With ωB97X-D3(BJ), we obtain for gaseous SO(OH)2⁺ (doublet, cation of: sulfurous acid) a shortest S–O bond distance of 1.423 Å, a largest bond distance r(S–O) of 1.544 Å and a bond length r(O-H) of 0.980 Å.